Computed values

PuAl2 (space group Fd-3m) / r²SCAN / real part ε1 of the complex permittivity for 633 nm light: -1.1 / ε″(633 nm): 21